CuSn2Sb3 [Cc], (110) surface, sites: 1; RPA, on RPBE's structures; E_ads(N) from the RPA: 1.19 eV
tetragonal ThSbSe [P4/nmm], (001) slab, sites: 1; RPA, on RPBE's structures; E_ads(N) from the RPA: 0.55 eV
tetragonal PrMg6Si2 [P4/mmm], (001) slab, sites: 1; RPA, on RPBE's structures; E_ads(N) from the RPA: -1.55 eV